Calculated properties

Q: What does DFT (PBEsol) give for the (11-20) facet of trigonal ZnCuSSe [P3m1] (t_film = 5.7 Å)?
A: The DOS near E_F (about ±0.2 eV) is 0.791 states/eV per atom.

Q: What does DFT-LDA give for orthorhombic titanium selenide (TiSe) [Pnma]?
A: The DOS near E_F (about ±0.2 eV) is 0.548 states/eV per atom.

Task: estimate the DFT (PBEsol) result for the (001) facet of rock-salt HfN (t_film = 6.8 Å).
Answer: mean nearest-neighbour distance 2.186 Å, geometric slab thickness excluding atomic radii 4.678 Å and smallest interatomic separation 2.119 Å

Task: estimate the DFT (r2SCAN) result for ZrSn3Te8 [R-3m].
Answer: DOS near E_F (about ±0.4 eV) 0.532 states/eV per atom

Q: What does PBE+D3(BJ) give for monoclinic tantalum molybdenum sulfide (TaMoS4) [Pm]?
A: The lattice parameter a is 5.614 Å, the b lattice parameter is 3.235 Å, the lattice constant c is 6.164 Å, the D_calc is 6.314 g/cm³, the mean nearest-neighbour distance is 2.421 Å and the β angle of the conventional unit cell is 107.8 degrees.

Q: What does DFT (PBEsol) give for rhombohedral ZrHfCO [R3m]?
A: The lattice parameter a is 3.240 Å and the lattice constant c is 16.05 Å.

Task: estimate the HSE06@PBE result for monoclinic ordered Ga0.4Al0.6As [Cm].
Answer: calculated largest gap near E_F 1.782 eV and calculated energy of the lowest unoccupied state relative to the highest occupied state 1.782 eV

Task: estimate the DFT (PBEsol) result for the (100) facet of orthorhombic ordered In0.4Al0.6P [Imm2] (t_film = 4.0 Å).
Answer: electron affinity χ 3.74 eV

Q: What does PBE0@PBE give for the (010) facet of orthorhombic ordered Sn0.5Si0.5O2 [Cmmm] (t_film = 12.7 Å)?
A: The ionisation energy is 8.95 eV.

Q: What does DFT (PBEsol) give for Mg2SnGeO6 [R3]?
A: The conduction-band effective mass is 0.32 m0.

Q: What does DFT-LDA give for a two-dimensional crystal of orthorhombic AgNO2 [Imm2] (N = 2 layers)?
A: The ionisation energy is 6.61 eV.

Task: estimate the DFT (PBEsol) result for the (111) facet of W (t_film = 22.8 Å).
Answer: DOS near E_F (about ±0.2 eV) 0.444 states/eV per atom

Q: What does SevenNet-0 (machine-learned potential) give for the Cu_{Zn} defect (site 1 of 2) in trigonal magnesium zinc oxide (MgZn2O3) [P3m1] (1 out of 8)?
A: The substitution energy is 2.38 eV.

Q: What does DFT (PBE) give for the (110) facet of tetragonal intermetallic Ru2IrNi2Al5 [P4mm] (t_film = 6.3 Å)?
A: The calculated VBM–CBM gap is 0.00 eV.

Q: What does PET-MAD-S 1.6 (machine-learned potential) give for Al4P3As [R3m]?
A: The G_Hill is 45.39 GPa, the E_VRH is 113.7 GPa, the elastic modulus C11 is 146.3 GPa, the elastic modulus C12 is 46.70 GPa, the elastic modulus C13 is 36.71 GPa and the elastic modulus C33 is 156.7 GPa.

Task: estimate the PBE+D3(BJ) result for rhombohedral AlInNSb [R3m].
Answer: DOS near E_F (about ±0.2 eV) 0.242 states/eV per atom

Q: What does DFT (PBEsol) give for N substituting for O (site 2 of 3) in GeSi3O8 [C2/m] (4.17% N)?
A: The lattice parameter a is 8.505 Å, the b lattice parameter is 5.485 Å, the lattice constant c is 4.260 Å, the ⟨d_NN⟩ (dopant site, 3-fold coordination) is 1.836 Å and the relative change in volume per atom is 0.543 %.

Task: estimate the DFT (r2SCAN) result for monoclinic WTi3CN [C2].
Answer: atomic volume 12.7 Å3/atom

Task: estimate the DFT (PBEsol) result for the W_{Mo} defect (site 1 of 2) in hexagonal molybdenum nitride (MoN) [P6_3/mmc] (6.25% W doping).
Answer: DOS near E_F (about ±0.4 eV) 0.422 states/eV per atom

Q: What does DFT (PBEsol) give for InAlO3 [Cm]?
A: The G_Hill is 51.10 GPa, the E_VRH is 139.6 GPa, the highest zone-center phonon frequency of the computed cell is 768.8 cm-1 and the directionally averaged hole effective mass (harmonic mean) is 2.755 m0.

Q: What does HSE06@PBE give for a two-dimensional crystal of trigonal ordered InSe0.5S0.5 [P-3m1] (N = 3 layers)?
A: The calculated VBM–CBM gap is 1.60 eV.

Task: estimate the DFT (PBEsol) result for the (010) surface of CGeSi4 [Imm2] (5.4 Å film).
Answer: mean nearest-neighbour distance 2.146 Å, geometric slab thickness excluding atomic radii 4.567 Å and smallest interatomic separation 1.883 Å

Task: estimate the DFT (PBEsol) result for the (001) facet of monoclinic ordered NiGe0.5Si0.5 [P2_1/m] (t_film = 17.0 Å).
Answer: γ_surf 1.64 J m-2

Q: What does B3LYP give for the neutral V_{P} defect (site 2 of 4) in triclinic GaIn5P4As2 [P1] (24-atom simulation cell) (remark: doubtful: the step to a band edge, which was taken from another method's bands, may not hold here)?
A: The calculated energy of the lowest unoccupied state relative to the highest occupied state is 0.000 eV.